DFT results

WFe6Si in P4/mmm by r²SCAN -> bulk modulus 180 GPa